DFT results

According to the study of a defect (r2SCAN, against HSE06's band edges), an oxygen vacancy in Ba₂Ta₆O₁₅(TeO₃)₂ (C2/m) has a mid-gap formation energy of an O vacancy at the oxygen-poor limit of 0.47 eV.

At the the study of a defect (r2SCAN, against HSE06's band edges) level, an oxygen vacancy in BaSi₄O₉ (P321) shows a mid-gap formation energy of an O vacancy at the oxygen-poor limit of 1.02 eV.